Calculations on a substitutional carbon impurity at the nitrogen site (3-fold site) in h-W₂N₃ (1 of 24 replaced) with r²SCAN+rVV10 yield a density of states within about 0.4 eV of the Fermi level of 0.355 states/eV per atom.

With GGA-PBEsol, we obtain for Mn₂LaGeSi [I4mm, no. 107] a magnetic moment of 0.70 μB per atom.

Calculations on a (010) slab of barium tungsten oxide (Ba₃WO₆) [C2/m, no. 12] (12.1 Å thick layer) with PET-MAD-S 1.6 (machine-learned potential) yield a surface energy of 0.74 J/m².

Calculations on In2GaAs3 [R3] with HSE yield a calculated widest gap near the Fermi level of 0.490 eV and a calculated gap between filled and empty levels of 0.490 eV.

Calculations on Sr substituting for V in scheelite-type LuVO4 [I41/a] (1 in 8) with HISS yield a calculated gap between filled and empty levels of 0.359 eV, a net spin moment of the cell of 3 μB and a largest spin moment on one atom of 0.591 μB.

Calculations on the neutral zinc vacancy (13-fold site) in Au-Cu-Zn compound Au₂CuZn₄ [R-3m, no. 166] (calculated in a cell of 28 atoms) with r²SCAN yield a mean outward shift of the defect site's first shell of neighbours of -0.041 Å and a largest shift of a host atom of 0.070 Å.

With MS0, we obtain for ordered Cs₁.₅Rb₀.₅S [P-4m2, no. 115] a calculated widest gap near the Fermi level of 2.456 eV and a calculated gap between filled and empty levels of 2.456 eV.

Calculations on the Mn-Ni-Pd compound Mn₄NiPd₃ [I4/mmm, no. 139] with GGA-PBEsol (remark: not the ground state) yield a volume of 13.8 Å³ per atom.